According to r2SCAN, H at the [0001] Σ13 (31$\bar{4}$0) symmetric tilt grain boundary in hcp Ru (one segregated atom for every 0.83 nm² of boundary) (remark: not checked against measurements; the host has moments that may be an artifact) has a free-surface segregation energy from an interstitial site in bulk Ru (negative if bound) (solute at its most stable site on either fracture surface) of -0.96 eV.